Q: What does RPBE//rev-vdW-DF2 give for the reaction Ru(cymene)(tmm)* + O* → Ru(cymene)* + CH2C(CH2)CH2O* on Ru(0001) precovered with 5.0 O per nm² (1.59 nm² cell, cymene: p-cymene, tmm: trimethylenemethane) (remark: the clean surface's value is doubtful; DFT didn't follow the whole path; the clean surface's cell may differ in width; it binds differently on the clean surface)?
A: The energy of the transition state less that on the clean surface, both relative to the gas is 1.02 eV.